Compound & Space group & System & Theory & Remark & Result \\
\hline
Au₃PdZr₂ & P4mm & neutral Zr_Au (next to 5 Au and 5 Zr), cell size N_atoms = 24 & r²SCAN & - & average DOS within approximately ±0.4 eV of the Fermi level 0.616 states/eV per atom \\
AgTlVF6 & F-43m & neutral Tl vacancy, 36-atom cell & GGA-PBEsol & - & average DOS within approximately ±0.4 eV of the Fermi level 0.481 states/eV per atom; spin polarization P close to the Fermi level 98.16 %; total spin moment per cell 3 Bohr magnetons; maximum spin magnetic moment on a single atom 0.597 Bohr magnetons \\
Sr2Rh3AgSb4 & P-4m2 & neutral Rh-on-Sb antisite (site 2 of 3), 30-atom cell & r²SCAN & - & average DOS within approximately ±0.4 eV of the Fermi level 0.610 states/eV per atom \\
alpha-Ta2C & P-3m1 & Ga substituting for Ta, 16.7% Ga & GGA-PBEsol & - & average DOS within approximately ±0.4 eV of the Fermi level 0.382 states/eV per atom \\
Rh5GaS8 & I-4m2 & neutral Rh vacancy (4-fold site), 28-atom cell & HSE12s & doubtful: the run may have ended in a false, metastable or unconverged electronic or spin state & average DOS within approximately ±0.4 eV of the Fermi level 0.221 states/eV per atom \\
Au₂PtZn & I4̄m2 & - & GGA-PBEsol & - & average DOS within approximately ±0.4 eV of the Fermi level 0.268 states/eV per atom \\
Mo₂Ta₅ & R3̄m & - & OFR2 & - & average DOS within approximately ±0.4 eV of the Fermi level 0.946 states/eV per atom \\
Ca₃N & P6₃/mcm & C_N, site fraction 1/6 & HSE06 & - & average DOS within approximately ±0.4 eV of the Fermi level 0.396 states/eV per atom \\
Ag₂Si₂Sr & I4/mmm & - & LDA & - & average DOS within approximately ±0.4 eV of the Fermi level 0.309 states/eV per atom \\
La4Ge3 & I-43d & neutral H interstitial, 28-atom cell & optB88-vdW & doubtful & average DOS within approximately ±0.4 eV of the Fermi level 0.628 states/eV per atom \\
AuMn₂S₄ & Fd3̄m & Bi_Au, site fraction 1/4 & GGA-PBEsol & - & average DOS within approximately ±0.4 eV of the Fermi level 0.622 states/eV per atom; spin polarization P close to the Fermi level -64.00 %; total spin moment per cell 18.02 Bohr magnetons; maximum spin magnetic moment on a single atom 2.247 Bohr magnetons \\
MAX-phase GaNTi₂ & - & Au_Ga, site fraction 1/8 & r²SCAN & - & average DOS within approximately ±0.4 eV of the Fermi level 0.416 states/eV per atom \\
Ge₂Si₂TaW & P4/mmm & neutral Ge_W, cell size N_atoms = 24 & r²SCAN & - & average DOS within approximately ±0.4 eV of the Fermi level 0.293 states/eV per atom \\
Al₄Cu₃ & R3̄m & Sn_Al (next to 6 Al and 6 Cu), doped with 25% tin & HISS & - & average DOS within approximately ±0.4 eV of the Fermi level 0.263 states/eV per atom \\
S₄Se₄Sn₃Ta & Pm & Cl_Se (site 1 of 3), site fraction 1/8 & optB88-vdW & - & average DOS within approximately ±0.4 eV of the Fermi level 0.272 states/eV per atom \\
Y9AgPd5Cu3 & Cm & far pair & HSE06 & - & average DOS within approximately ±0.4 eV of the Fermi level 0.553 states/eV per atom \\